DFT results

| compound | system | theory | length of the new Ge-O bond in the product [Å] | length of the new Ge-H bond in the product [Å] |
|---|---|---|---|---|
| (2×1)-reconstructed Ge(100) surface with each dimer atom capped by a single H | etch step (*Ge)2Ge(OH)2 + H2O(g) + H2O(g) → (*Ge)Ge(OH)3 + *GeH + H2O(g) (H2O breaking the Ge-Ge back bond, with a second H2O as the proton's relay; once the site has reacted with 1 H2O), 1.28 nm² cell | r²SCAN+rVV10 | 1.78 | 1.54 |